DFT results

Formula & System & Functional & Remark & Result \\
\hline
Y/Al co-doped SrTiO₃ perovskite (2 Y replacing Sr and 2 Al replacing Ti per 8 f.u.) & one quasi-random cell, stress-free, space group P1, pseudocubic axes a ≤ b ≤ c & LDA & not checked against measurements & lattice parameter along the a axis 3.800 Å; cell length b 3.807 Å; unit-cell edge length c 3.811 Å; volume per formula unit 55.13 Å^3; average inter-octahedral bond angle at the shared anions 162.4 °; max(abs(α − 90°), abs(β − 90°), abs(γ − 90°)) 0.1 ° \\
short-circuited metal-ferroelectric-metal capacitor of P4mm PbTiO₃(001) with SrO-terminated SrRuO₃(001) as the metal & 17 cation planes thick, ending in TiO2, cubic perovskite SrRuO3 strained to fit the film, abrupt single-domain model, with Hf in place of all the outermost cations at its top interface, polarized toward the top interface & RPBE on r2SCAN+rVV10 geometries & the same calculation in HSE06 missed its lab check; sensitive to spin; a band edge is near the Fermi level in r2SCAN+rVV10, so carriers may spill into the film & n-type Schottky barrier with polarisation pointing away from the interface 1.38 eV; electron injection barrier at the electrode to which the polarization points -0.01 eV; φ_Bp at the interface where P points from the electrode into the film 0.32 eV; depth of the valence-band maximum below the electrode Fermi level (P toward the interface) 1.70 eV \\
antipolar Pbca phase of ZrO₂ with Y substituted on 6.25% of the cation sites and 1.56% of the O sites vacant for charge compensation & clamped to the polar phase's (001) plane at +1% biaxial strain, in its own lowest orientation, one quasi-random Zr30Y2O63 cell & PBEsol & not checked against measurements & shortest cell edge in the pseudocubic setting 5.005 Å; intermediate-length cell edge in the pseudocubic setting 5.116 Å; longest pseudocubic lattice constant 5.318 Å \\
gaseous SiMe3(nBu) & name: butyltrimethylsilane & B2GP-PLYP-D3(BJ)//ωB97X-D3(BJ) & not checked against measurements & vertical IE 9.67 eV; AIE 8.68 eV \\